Simulation summary

compound  space group  theory  remark  DOS near EF (about ±0.2 eV) [states/eV per atom]
Ag3Ni  I4/mmm, no. 139  r2SCAN  doubtful: the average over energy may be far from the value at the Fermi level itself, and can even change the other way  0.462
ordered Zr0.5Ti0.5Ag4  C2/m, no. 12  WC  -  0.496